Simulation summary

1. monoclinic HfTaS₃Se in Pm, ultrathin sheet, 3 layers: optB88-vdW (remark: doubtful) electron work function 5.38 eV
2. TiMoC, (112̄0)-oriented film, about 8 Å thick, with Al for the outermost Ti: optB88-vdW electron work function 4.28 eV
3. Zr6GeBi2 in P-62m, (10-10) surface, 13.2 Å film: DFT (PBEsol) electron work function 3.80 eV
4. tetragonal ScFe₄As₂(100) slab in P4₂/mnm, 10.4 Å film: hybrid DFT (HSE06) (remark: doubtful) electron work function 4.71 eV
5. tetragonal Ir₃InAl₂(110) slab in P4/mmm, 10.5 Å film: DFT (r2SCAN) electron work function 4.94 eV
6. rhombohedral Sc₄Co₂Au(0001) slab in R3̄m, 14.2 Å film: DFT-LDA electron work function 2.93 eV
7. Rh₂AgSn₂, (100)-oriented film, about 11 Å thick (on the ordered crystal's own axes), with Co for the outermost Rh: DFT-LDA electron work function 4.60 eV
8. rhombohedral SrAu₂Cu(101̄0) slab in R3̄m, 3.8 Å film: hybrid DFT (HSE06) electron work function 4.43 eV
9. IrPtGe2 in P21/m, (010) surface, 3.7 Å film: HISS electron work function 4.96 eV
10. hexagonal Ca₃Pd₂In₃Ge(101̄0) slab in P6̄2m, 19.7 Å film: HSE12s electron work function 3.03 eV
11. Y4PtIn3, (110) film, about 10 Å thick (on the ordered crystal's own axes), with Sc for the outermost Y: hybrid DFT (HSE06) electron work function 3.81 eV
12. rhombohedral RhCo₅Ni(112̄0) slab in R3m, 6.3 Å film: DFT (r2SCAN) electron work function 4.48 eV